{"compound": "Y6SnSi2", "space_group": "Immm, no. 71", "system": "119Sn Mössbauer effect", "method": "r2SCAN", "mean isomer shift against CaSnO3 or SnO2 [mm/s]": 1.75}